aqueous-phase [Ga(C5H10NO2S)(H2O)4]2+, octahedral, singlet, ligand bound by 1 amine N and 1 carboxyl O; ligand, in any protonation state: L-methioninate by B3LYP-D4/C-PCM with no outer waters => internuclear distance between the most positively charged H and the O bonded to it 0.975 Å, zero-point vibrational energy 678.1 kJ/mol, Ga coordination number 6
aqueous [As(C2O4)(OH)2]⁻ ion, seesaw, singlet, ligand bound by 2 carboxyl O; ligand, in any protonation state: oxalate by B3LYP-D4/C-PCM with no outer waters => internuclear distance between the most positively charged H and the O bonded to it 0.972 Å, zero-point vibrational energy 137.1 kJ/mol, As coordination number 4
[Hf(C2H4NO2)(OH)2(H2O)3]⁺ in aqueous solution, pentagonal bipyramidal, singlet, ligand bound by 1 amine N and 1 carboxyl O; ligand, in any protonation state: glycinate by B3LYP-D4/C-PCM with no outer waters => internuclear distance between the most positively charged H and the O bonded to it 0.971 Å, zero-point vibrational energy 441.4 kJ/mol, Hf coordination number 7
aqueous [Zr(H2PO4)2(H2O)6]²⁺, square antiprismatic, singlet, ligand bound by 2 phosphoryl O, protonated at phosphoryl O ×4; ligand, in any protonation state: phosphate by B3LYP-D4/C-PCM with no outer waters => internuclear distance between the most positively charged H and the O bonded to it 0.974 Å, zero-point vibrational energy 600.4 kJ/mol, Zr coordination number 8